With DFT-PBEsol, we obtain for wurtzite BeO (+3.6% shear strain between [0001] and [1-100]) a minimum optical phonon frequency ω_min at the Γ point (imaginary modes negative) of 322.7 1/cm, a directionally averaged lattice thermal conductivity κL at 300 K of 352.1 W/m·K, a basal-plane (⊥ c) lattice thermal conductivity at T = 300 K of 355.5 W/m·K, a lattice thermal conductivity κL along c at 300 K of 345.4 W/m·K and an isotropic average of the lattice thermal conductivity tensor at 300 K in the absence of isotopic disorder of 359.4 W/m·K. Measurements on unstrained BeO (P63mc) find a thermal conductivity of 2.1 W/(cm K) (density 2.8 g/cm3) and a thermal conductivity of 250 W/(m K) (approximate). Measurements on unstrained BeO (bromellite, P63mc) find a thermal conductivity of 370 W/(m K) (in the basal plane).
With DFT-PBEsol, we obtain for RuMnNb₂ (Fm3̄m, cubic) a minimum optical phonon frequency ω_min at the Γ point (imaginary modes negative) of 180.2 1/cm.